First-principles data

Nd3SrN in Pm-3m by MACE-MPA-0 (machine-learned potential) => E_form -0.4 eV/atom
C1 N3 Ta2 V2 in P3m1 by PBEsol+SOC => density of states N(E) averaged over approximately E_F ± 0.2 eV 0.434 states/eV per atom